PBEsol run on monoclinic ScC2 (space group C2/m) finished: formation energy = -0.33 eV/atom
BEEF-vdW run on tetragonal MnBeSe2 (space group I-42d) (remark: not the ground state) finished: formation energy = -0.61 eV/atom